{"formula": "(011) Ba2TaO3N surface", "sg": "Cmcm, No. 63", "case": "top layer Ba2TaO3N, then Ba2TaO3N, from the bulk band edges", "xc": "HSE06", "electron affinity [eV]": 1.68}
{"formula": "Nb-Ru-Pt-Sn compound Nb2RuPtSn2", "sg": "I-42d, No. 122", "case": "(101) slab, top layer Pt, then NbSn and Ru, from the bulk band edges", "xc": "r2SCAN", "electron affinity [eV]": 4.01}
{"formula": "Cu2InAlSeS3", "sg": "P1", "case": "(10-1) surface, ending in Cu over Se, from the bulk band edges", "xc": "HSE06", "electron affinity [eV]": 3.84}
{"formula": "stronadelphite (strontium fluorapatite)", "case": "(10-10) slab, top layer SrO2, then Sr2O, from the bulk band edges", "xc": "r2SCAN", "electron affinity [eV]": 0.03}
{"formula": "(110) zirconium tetrafluoride surface", "sg": "P2_1/c, No. 14", "case": "top layer half a layer of F, then F, half a layer of F and F, from the bulk band edges", "xc": "HSE06", "electron affinity [eV]": 4.59}
{"formula": "zirconium nickel indium antimonide Zr2Ni2InSb", "sg": "I-42d, No. 122", "case": "(101) slab, top layer half a layer of Ni, then ZrSb, from the bulk band edges", "xc": "HSE06", "electron affinity [eV]": 3.71}
{"formula": "(021) C6H4AgN5 surface", "sg": "P-1, No. 2", "case": "top layer H, then AgCNH2, from the bulk band edges", "xc": "r2SCAN+rVV10", "electron affinity [eV]": 2.91}
{"formula": "GaAlO3", "sg": "R32", "case": "(0001) surface, ending in Al over 3 O, from the bulk band edges", "xc": "HSE06", "electron affinity [eV]": 1.36}
{"formula": "C8H4O4Sn", "sg": "C2", "case": "(10-1) surface, ending in O over HO, from the bulk band edges", "xc": "HSE06", "electron affinity [eV]": 3.44}
{"formula": "K3Mo2Br9", "sg": "P63/m", "case": "(0001) surface, ending in K over 3 Br, from the bulk band edges", "xc": "HSE06", "electron affinity [eV]": 3.06}
{"formula": "manganese titanium oxide Mn2TiO6", "sg": "P-31m, No. 162", "case": "(10-10) slab, top layer half a layer of MnO2, then half a layer of MnO2 and TiO2, from the bulk band edges", "xc": "r2SCAN+U", "electron affinity [eV]": 5.53}
{"formula": "lecontite (NH4NaSO4·2H2O)", "case": "(001) slab, top layer Na, then O, from the bulk band edges", "xc": "HSE06", "electron affinity [eV]": 0.51}
{"formula": "(110) lithium indium tungstate surface", "sg": "C2/c, No. 15", "case": "top layer O, then O, from the bulk band edges", "xc": "HSE06", "electron affinity [eV]": 5.09}
{"formula": "(110) Ba7B4S13 surface", "sg": "C2/c, No. 15", "case": "top layer half a layer of Ba2S2, then S, from the bulk band edges", "xc": "r2SCAN+rVV10", "electron affinity [eV]": 3.03}
{"formula": "CuPt-ordered Ga2AsP", "sg": "R3m", "case": "(01-18) surface, ending in Ga2AsP over Ga2AsP, from the bulk band edges", "xc": "r2SCAN", "electron affinity [eV]": 3.75}
{"formula": "(130) NaZn(SO4)F surface", "sg": "C2/c, No. 15", "case": "top layer 2 O, then OF, from the bulk band edges", "xc": "r2SCAN", "electron affinity [eV]": 2.37}
{"formula": "(11-20) hexagonal neodymium phosphate surface", "case": "top layer half a layer of O, then half a layer of O, half a layer of Nd2P2, half a layer of O, 2 O, half a layer of O and NdP, from the bulk band edges", "xc": "r2SCAN", "remark": "4f levels left out", "electron affinity [eV]": 1.83}
{"formula": "half-Heusler TiPtSn", "sg": "F-43m", "case": "(110) surface, ending in TiPtSn over TiPtSn, from the bulk band edges", "xc": "r2SCAN", "electron affinity [eV]": 3.75}
{"formula": "(100) iridium pentafluoride surface", "sg": "C2/c, No. 15", "case": "top layer F, then F and IrF, from the bulk band edges", "xc": "HSE06", "electron affinity [eV]": 8.03}
{"formula": "CaZrTeO6", "sg": "P-31c", "case": "(11-24) surface, ending in O over O and CaZrTeO2, from the bulk band edges", "xc": "r2SCAN", "electron affinity [eV]": 3.40}
{"formula": "(001) BaAgAsS3 surface", "sg": "C2/m, No. 12", "case": "top layer Ba, then AsS2, from the bulk band edges", "xc": "r2SCAN+rVV10", "electron affinity [eV]": 3.08}
{"formula": "calcium niobium oxide CaNb2O4", "sg": "Pbcm, No. 57", "case": "(010) slab, top layer Ca, then 4 O, from the bulk band edges", "xc": "HSE06", "electron affinity [eV]": -0.13}
{"formula": "barium tin sulfide Ba2SnS4", "sg": "Ama2, No. 40", "case": "(110) slab, top layer S, then S and S, from the bulk band edges", "xc": "HSE06", "electron affinity [eV]": 3.19}
{"formula": "LiZnN", "sg": "F-43m", "case": "(311) surface, ending in half a plane of Li over Zn, from the bulk band edges", "xc": "r2SCAN", "electron affinity [eV]": 2.60}
{"formula": "(010) magnesium perchlorate surface", "sg": "P2_1/c, No. 14", "case": "top layer O, then Cl and O, from the bulk band edges", "xc": "HSE06", "electron affinity [eV]": 3.05}
{"formula": "lutetium aluminum oxide Lu3AlO6", "sg": "R-3, No. 148", "case": "(11-20) slab, top layer half a layer of O, then O and 2 Lu, from the bulk band edges", "xc": "HSE06", "electron affinity [eV]": 0.36}
{"formula": "barium palladium tantalum oxide Ba4PdTaO8", "sg": "Cmmm, No. 65", "case": "(010) slab, top layer 2 O, then 2 Ba, from the bulk band edges", "xc": "HSE06", "electron affinity [eV]": 1.10}
{"formula": "Yb2O2(CN2)", "sg": "P-3m1, No. 164", "case": "(01-11) slab, top layer O, then N, from the bulk band edges", "xc": "HSE06", "electron affinity [eV]": 2.55}
{"formula": "strontium tungsten oxide Sr2WO5", "sg": "Pnma, No. 62", "case": "(001) slab, top layer Sr, then O, from the bulk band edges", "xc": "HSE06", "electron affinity [eV]": 0.72}
{"formula": "(100) ordered Mg0.4Zn0.6Se0.2S0.8 surface", "sg": "I-4m2, No. 119", "case": "top layer Mg2Zn3SeS4, then Mg2Zn3SeS4, from the bulk band edges", "xc": "HSE06", "electron affinity [eV]": 3.34}
{"formula": "barium yttrium sulfide BaY2S4", "sg": "Pnma, No. 62", "case": "(100) slab, top layer Ba, then S, from the bulk band edges", "xc": "r2SCAN+rVV10", "electron affinity [eV]": 2.45}
{"formula": "strontium vanadium oxide SrV4O9", "sg": "P4/n, No. 85", "case": "(001) slab, top layer Sr, then 4 O and 4 V, from the bulk band edges", "xc": "HSE06", "electron affinity [eV]": 0.72}